Computed values

Calculations on MnTiSe4 [P2/m, #10] with optB88-vdW yield a mass per unit volume of 5.37 g/cm3, an energy relative to the most stable decomposition products of 20 meV per atom and a total density of states (TDOS) at E_F of 0.31 per eV per atom.

With r²SCAN, we obtain for Hf36B [P-3m1, #164] (treated as non-magnetic) a mass per unit volume of 13.17 g/cm3, a cohesion energy of 6.44 eV per atom and a total density of states (TDOS) at E_F of 0.654 per eV per atom.

Calculations on LiGeSbSe3 [Pmn21, #31] with r2SCAN+rVV10 yield a mass per unit volume of 5.30 g/cm3.

With revTPSS, we obtain for Zr4AlC3 [P63/mmc, #194] a mass per unit volume of 5.87 g/cm3 and a total density of states (TDOS) at E_F of 0.20 per eV per atom.